Tb2Rh2Ge (space group C2/c) | r2SCAN | enthalpy of formation -0.96 eV/atom
PtGeS (space group No. 29) | r²SCAN+rVV10 | K0 154 GPa